First-principles data

wurtzite GaN, N interstitial, charge +2, spin 1/2, about C1 symmetry, nucleus: Ga with 4 N at 1.91 to 1.96 Å, 4.64 Å from the atom with the most spin
functional: r2SCAN on HSE06 geometries
remark: the isotropic part lacks core polarization; in a test radical the isotropic part was over 25% off the all-electron value
isotropic hyperfine parameter a(⁶⁹Ga): 13.7 MHz
axial hyperfine coupling constant b of ⁶⁹Ga (with A∥ = a + 2b): 1.60 MHz

InGaZnO4 [P2/m], vacancy of Zn next to a vacancy of Zn, Ga and Zn ordered in rows, charge -1, spin 1/2, about C1 symmetry, nucleus: Ga with 5 O at 1.88 to 2.06 Å, 2.89 Å from the atom with the most spin
functional: DD-PBE0 on HSE06 geometries
remark: the isotropic part lacks core polarization
isotropic hyperfine parameter a(⁶⁹Ga): -44.1 MHz
axial hyperfine coupling constant b of ⁶⁹Ga (with A∥ = a + 2b): 1.57 MHz

monoclinic Ga$_{2}$O$_{3}$, vacancy–N defect pair (V$_{Ga}$–N$_{O}$), charge +3, spin 1/2, on the Ga site with 4 O at a mean 1.84 Å and the O site with 3 Ga at a mean 1.91 Å, about Cs symmetry, nucleus: Ga with 5 O at 1.89 to 2.04 Å, 3.22 Å from the atom with the most spin
functional: DD-PBE0 on HSE06 geometries
remark: the isotropic part lacks core polarization
isotropic hyperfine parameter a(⁶⁹Ga): 10.3 MHz
axial hyperfine coupling constant b of ⁶⁹Ga (with A∥ = a + 2b): 1.50 MHz